When Pb3ZrTi2O9 (P4mm, tetragonal) (+1% biaxial strain in the (001) plane) is calculated with GGA-PBE, the hole conductivity effective mass (directional harmonic mean) is 0.524 m_0.
When Mo4GaTe8 (F-43m, cubic) (+1% biaxial strain in the (001) plane) is calculated with GGA-PBE (remark: doubtful: the average over energy may be far from the value at the Fermi level itself, and can even change the other way), the density of states N(E) averaged over approximately EF ± 0.4 eV is 0.391 states/eV per atom and the spin polarization near the Fermi level is -24.69 %.